First-principles data

SrBaF4 (No. 166), neutral antisite Sr on the Ba sublattice, 24-atom simulation cell, with respect to the elemental phases by DFT-PBE => formation enthalpy -0.14 eV
ZrNbC2 (R-3m), neutral C vacancy, 28-atom cell, from the pure elements by MACE-MPA-0 (machine-learned potential) => formation enthalpy 0.61 eV
Ga2NP (No. 160), neutral vacant P site, 28-atom simulation cell, with respect to the elemental phases by optB88-vdW (remark: doubtful: it includes the strain energy of another functional's geometry) => formation enthalpy 0.30 eV
Si5GeN8 (No. 6), neutral vacant N site (site 8 of 8), 28-atom simulation cell, with respect to the elemental phases by DFT-PBEsol (remark: doubtful) => formation enthalpy 5.49 eV
MgCd3Zn4O8 (P3m1), neutral Zn vacancy (site 1 of 2), 32-atom cell, from the pure elements by PET-OMat-S+D3(BJ) (machine-learned potential) => formation enthalpy 5.54 eV
wurtzite MgO (P63mc), neutral H interstitial, 36-atom cell, Mg-rich by PET-OMat-S (machine-learned potential) => formation enthalpy 1.97 eV
Sn3GeTe4 (No. 160), neutral O interstitial, 32-atom simulation cell, with respect to the elemental phases by DFT (LDA) (remark: doubtful: it includes the strain energy of another functional's geometry) => formation enthalpy -1.38 eV
Ge3Si5 (No. 156), neutral vacant Ge site (site 3 of 3), germanium-rich, 32 atoms/cell by SevenNet-l3i5 (machine-learned potential) => formation enthalpy 2.48 eV
ZnMgO2 (No. 156), neutral vacant Zn site, 36-atom simulation cell, with respect to the elemental phases by MACE-MPA-0 (machine-learned potential) => formation enthalpy 4.13 eV
Cd5MgS3Se3 (No. 156), neutral O interstitial, 36-atom simulation cell, with respect to the elemental phases by WC (remark: doubtful: it includes the strain energy of another functional's geometry) => formation enthalpy -0.05 eV
TiZrO4 (No. 119), neutral antisite Ti on the Zr sublattice, 30-atom simulation cell, with respect to the elemental phases by DFT (LDA) (remark: doubtful: it includes the strain energy of another functional's geometry) => formation enthalpy 1.74 eV
WGeSi (No. 107), neutral antisite Ge on the Si sublattice, 27-atom simulation cell, with respect to the elemental phases by PET-OMat-S (machine-learned potential) => formation enthalpy 0.56 eV
AgLaO2 (No. 166), neutral O self-interstitial, 28-atom simulation cell, with respect to the elemental phases by SevenNet-l3i5 (machine-learned potential) => formation enthalpy 0.84 eV
CaO (No. 139), neutral Li interstitial, +3% biaxial (001) strain, 32-atom supercell, O-rich conditions by MACE-MPA-0 (machine-learned potential) => formation enthalpy 0.77 eV
AlIn2YO6 (No. 146), neutral H interstitial, 40-atom simulation cell, with respect to the elemental phases by DFT-r2SCAN => formation enthalpy 2.14 eV
Mg6AuAg (P4/mmm), neutral Ag vacancy, 32-atom cell, from the pure elements by DFT-PBEsol => formation enthalpy 1.17 eV
AlInPSb (No. 160), neutral vacant In site, 28-atom simulation cell, with respect to the elemental phases by DFT (LDA) (remark: doubtful: it includes the strain energy of another functional's geometry) => formation enthalpy 3.98 eV
alpha-Ge, neutral Ge self-interstitial, 32-atom simulation cell, with respect to the elemental phases by GFN1-xTB (tight binding) => formation enthalpy 3.76 eV
Ti3TaN4 (No. 164), neutral antisite Ta on the Ti sublattice (site 1 of 2), 32-atom simulation cell, with respect to the elemental phases by optB88-vdW (remark: doubtful: it includes the strain energy of another functional's geometry) => formation enthalpy 0.83 eV
SnMg2GeO6 (No. 146), neutral antisite Sn on the Ge sublattice, 40-atom simulation cell, with respect to the elemental phases by PET-OMat-S (machine-learned potential) => formation enthalpy 0.32 eV
TiZrSi4 (No. 22), neutral vacant Zr site, 36-atom simulation cell, with respect to the elemental phases by optB88-vdW (remark: doubtful: it includes the strain energy of another functional's geometry) => formation enthalpy 3.48 eV
CoTiGe2Si2 (No. 160), neutral vacant Si site (10-fold site), 24-atom simulation cell, with respect to the elemental phases by RPBE (remark: doubtful: it includes the strain energy of another functional's geometry) => formation enthalpy 1.55 eV
In2BP2As (No. 119), neutral antisite As on the B sublattice, 30-atom simulation cell, with respect to the elemental phases by DFT-r2SCAN => formation enthalpy -0.90 eV
HfTi2CN2 (No. 8), neutral vacant N site (next to 3 Hf and 3 Ti), in-plane strain: -1.5% biaxial, plane: (11-20), cell size: 24 atoms, μi = μi(pure element) by PET-MAD-S 1.6 (machine-learned potential) => formation enthalpy 3.35 eV
C54 TiSi2, neutral N interstitial, -3% biaxial (010) strain, 36-atom supercell, Si-rich conditions by DFT-r2SCAN (remark: doubtful: it includes the strain energy of another functional's geometry) => formation enthalpy 1.34 eV
Nb2PdO3S3 (No. 8), neutral O self-interstitial, 27-atom simulation cell, with respect to the elemental phases by TPSS (remark: doubtful: it includes the strain energy of another functional's geometry) => formation enthalpy -0.41 eV
Ag2O3 (No. 43), neutral vacant O site (3-fold site), silver-rich, 30 atoms/cell by DFT-r2SCAN (remark: doubtful: it includes the strain energy of another functional's geometry) => formation enthalpy 1.36 eV
In3AlN3P (Pm), neutral N vacancy (site 1 of 3), 32-atom cell, from the pure elements by DFT-PBEsol => formation enthalpy 1.81 eV
Se (P3121), neutral Se vacancy, 27-atom cell, from the pure elements by DFT-PBEsol => formation enthalpy 1.21 eV
ZrHf3O8 (No. 38), neutral vacant O site (site 6 of 6), 24-atom simulation cell, with respect to the elemental phases by DFT-PBEsol (remark: doubtful: it includes the strain energy of another functional's geometry) => formation enthalpy 6.49 eV
FeCrO3 (No. 148), neutral Cr self-interstitial, 40-atom simulation cell, with respect to the elemental phases by DFT-PBEsol (remark: doubtful) => formation enthalpy 0.69 eV
BiSbSe3 (R3m), neutral Se vacancy (next to 3 Sb), 35-atom cell, from the pure elements by PBE+D3(BJ) (remark: doubtful) => formation enthalpy 1.65 eV